| Compound | Symmetry | experiment | Functional | Formation energy [eV atom⁻¹] |
|---|---|---|---|---|
| YbAgGe | P-62m | - | LDA | -0.58 |
| intermetallic CeIr2 | Fd-3m | - | rVV10 | -0.78 |
| rhombohedral SbI3 | R-3 | formation enthalpy = -100.4 kJ/mol (hexagonal, 298 K) | vdW-DF2 | -0.35 |
| T′-phase Nd2CuO4 | - | - | vdW-DF2 | -2.88 |
| orthorhombic ZnSiN2 | - | - | HSE06+D3 | -0.98 |
| hydrophilite (CaCl2) | - | formation enthalpy = -795.8 kJ/mol | vdW-DF3-opt2 | -2.63 |
| K2AgIn3Se6 | C2/c | - | rVV10 | -0.72 |
| KAg2PS4 | I-42m | - | r2SCANh | -0.63 |